Computed values

crystal; space group; system; method; remark; result
BeLa2Sb2Te; P-6m2, #187; at 6 GPa; r2SCAN; -; mh* (harmonic average over directions) 0.414 m_e
Ge4SSe2Te; Pm, #6; -; rev-vdW-DF2; -; mh* (harmonic average over directions) 0.541 m_e
InGaAl3P5; Imm2, #44; -1.2% biaxial strain in the (010) plane; PBEsol; -; "mh* (harmonic average over directions) 0.292 m_e; strain energy 3.252 meV atom⁻¹; mean in-plane normal stress in the tension-positive convention -2.002 GPa"
PbHgS2; P3m1; -; rVV10; -; mh* (harmonic average over directions) 0.672 m_e
ordered Ge0.25Si0.75O2; Cmmm, #65; -0.8% biaxial strain in the (001) plane; LDA; -; "mh* (harmonic average over directions) 1.181 m_e; strain energy 1.759 meV atom⁻¹; mean in-plane normal stress in the tension-positive convention -4.377 GPa"
PbCaF4; R-3m; -; PBE+D3(BJ); -; "mh* (harmonic average over directions) 5.259 m_e; Hill-averaged shear modulus GH 27.10 GPa; VRH Young's modulus 72.24 GPa; elastic stiffness c11 101.5 GPa; elastic stiffness c12 54.58 GPa"
YSnSbS4; -; sheet, on the lattice of ScSnSbS4; PBEsol; -; mh* (harmonic average over directions) 0.310 m_e
CaCdMo2O8; I-4, #82; -; PBEsol; doubtful; mh* (harmonic average over directions) 2.164 m_e